Computed values

Task: estimate the r²SCAN result for trigonal FrAu₃S₂ [#164].
Answer: minimum optical phonon frequency ω_min at the Γ point (imaginary modes negative) 35.08 cm-1, mean clamped-ion dielectric constant 4.944, directionally averaged long-wavelength refractive index 2.224 and optical anisotropy Δn (ne − no) -0.424

Task: estimate the GGA-PBEsol result for rhombohedral Ba₂SbCl [#166].
Answer: density 4.709 g/cm^3, avg. NN distance rNN 3.368 Å, length of lattice vector a 4.903 Å, cell parameter along the c axis 21.94 Å and average distance from the Sb site to its 6 nearest neighbors 3.367 Å